{"formula": "GaAc3O", "sg": "Pm-3m", "case": "(110) surface plane", "xc": "r2SCAN", "work function [eV]": 2.60}
{"formula": "Ta2NiOs2Rh", "sg": "Pmma", "case": "(013) surface, no spin", "xc": "PBEsol", "work function [eV]": 4.91}
{"formula": "AlPtY", "sg": "Pnma", "case": "(210) surface plane", "xc": "r2SCAN", "work function [eV]": 3.62}
{"formula": "Pb3Ca2Sr3", "sg": "P6_3/mcm", "case": "(11-22) surface plane", "xc": "r2SCAN", "work function [eV]": 2.96}
{"formula": "Cu4ScY", "sg": "F-43m", "case": "(110) surface plane", "xc": "r2SCAN", "work function [eV]": 3.58}
{"formula": "PdScSi", "sg": "Pnma", "case": "(101) surface plane", "xc": "r2SCAN", "work function [eV]": 3.46}
{"formula": "RuCoP2", "sg": "P2_1/m", "case": "(10-1) surface plane, ISPIN = 1", "xc": "r2SCAN", "work function [eV]": 5.18}
{"formula": "Ru5Si4", "sg": "Pnma", "case": "(001) surface", "xc": "r2SCAN", "work function [eV]": 4.59}